DFT results

formula & space group & theory & result \\
\hline
trigonal KCoS$_{2}$ & P$\bar{3}$m1, No. 164 & r²SCAN & m$_{e}$* in the ab plane 0.61 mₑ; electron effective mass m$_{e}$* along the c direction 1.6 mₑ \\
BiAuOS & P21 & r²SCAN & m$_{e}$* along b 0.35 mₑ; a-axis electron effective mass 0.55 mₑ; effective electron mass along c* 6.5 mₑ \\